Simulation summary

| Formula | Symmetry | System | Method | Remark | Result | experiment |
|---|---|---|---|---|---|---|
| SnTe | #166 | in the unit cell of GeTe | LAK | - | calculated band gap 0.00 eV | unstrained SnTe (rock salt): band gap = 0.18 eV (300 K, direct) |
| Na3HF2 | C2/m | +0.8% uniaxial strain along [100] | PBE | - | E_strain 0.171 meV per atom; uniaxial stress σ (positive in tension) 0.480 GPa | - |
| Fe7Pd | Im-3m | - | MACE-MPA-0 (machine-learned potential) | - | E_form 0.06 eV per atom | - |
| ZrSiC2 | #186 | - | PET-OMat-S+D3(BJ) (machine-learned potential) | - | elastic stiffness constant C44 19.44 GPa; Hill-averaged Poisson ratio 0.364 | - |
| GeS | - | 2D sheet | SevenNet-0 (machine-learned potential) | doubtful: it relaxed to a cell whose proportions differ from the given one's by over 8% | wavenumber of the lowest-lying optical phonon at the Brillouin zone centre (negative if imaginary) 59.07 cm⁻¹ | - |
| NiO | #166 | - | r2SCAN | - | maximum atom-resolved spin moment 1.531 μB | ordered moment = 2 μB (rhombohedral, for Ni, neutron diffraction) |
| MgHg | #166 | - | r2SCAN+rVV10 | doubtful: it includes the strain energy of another functional's geometry | E_form -0.17 eV per atom | MgHg (Pm-3m): formation enthalpy = -56.3 kJ/mol (298 K, Knudsen effusion mass spectrometry) |
| beta-Sn3N4 | P63/m | - | PBE | without LO-TO splitting | top zone-centre optical mode 714 cm⁻¹ | - |
| SnZrGe2O8 | #25 | - | PBE+D3(BJ) | - | hole effective mass (harmonic mean over directions) 1.695 mₑ | - |
| MgZn2O3 | #36 | (010) biaxial strain, ε = -1% | PET-OMAD-S+D3(BJ) (machine-learned potential) | - | atomic volume 11.5 Å3/atom | - |
| Sr2SnPbO6 | #123 | - | revPBE | doubtful | D(E) averaged from about 0.2 eV below to about 0.2 eV above EF 0.042 states/eV per atom | - |
| Al5As2Sb3 | I-4m2 | +1.5% biaxial strain in the (001) plane | SevenNet-l3i5 (machine-learned potential) | - | wavenumber of the lowest-lying optical phonon at the Brillouin zone centre (negative if imaginary) 48.67 cm⁻¹ | - |
| NbMnFe4 | P63mc | - | PBE | - | D(E) averaged from about 0.4 eV below to about 0.4 eV above EF 1.043 states/eV per atom; degree of spin polarisation around EF -2.30 %; maximum atom-resolved spin moment 3.447 μB | - |
| Sr2HfSnO6 | #87 | under uniaxial strain of -1% in the [110] direction | PBE0@PBE | - | calculated direct band gap 6.393 eV | - |
| Cu3Sn | P63/mmc | - | r2SCAN | doubtful: the k-mesh, or the interpolation on it, may be too coarse; without LO-TO splitting | top zone-centre optical mode 224 cm⁻¹ | - |
| Sn5O6 | #14 | under uniaxial strain of +3.6% in the [001] direction | rev-vdW-DF2 | - | a-axis lattice constant 13.71 Å; lattice parameter b 4.798 Å; lattice parameter c 6.055 Å; ρ 5.761 g cm⁻³; mean NN distance 2.100 Å; shortest O–neighbor distance in the first coordination shell 2.094 Å | - |
| PbAl2ZrO6 | I-42m | - | PBE | - | CBM effective mass 0.99 mₑ | - |
| T-phase BiFeO3 | - | (001) biaxial strain, ε = +1.5% | rev-vdW-DF2 | - | total magnetic moment per atom 0.00 μB per atom | BiFeO3 (perovskite): saturation moment per atom = 0.01 μB (in a saturating field, 5 K, weak ferromagnetism of canted antiferromagnet, epitaxial film, SQUID magnetometry) |
| W4S3Se5 | #156 | P3m1 configuration, 30% heteroatomic pairs | LDA | doubtful: it includes the strain energy of another functional's geometry | E_form -0.76 eV per atom | - |
| PbSi3C4 | #156 | - | HSE06@PBE | - | calculated direct band gap 1.943 eV | - |
| SrAl2TiO6 | R32 | - | PBEsol | - | calculated direct band gap 2.011 eV | - |
| cubic perovskite BaZrO3 | - | initial space group R3m | r2SCAN | - | energy per atom referenced to the Pm-3m structure -0.02 meV per atom | - |
| CsW2N6 | #227 | - | PET-OMAD-S (machine-learned potential) | - | wavenumber of the lowest-lying optical phonon at the Brillouin zone centre (negative if imaginary) -141.1 cm⁻¹ | - |
| MnPdTe2 | #164 | under uniaxial strain of -1.5% in the [0001] direction | LDA | - | calculated band gap 0.00 eV | - |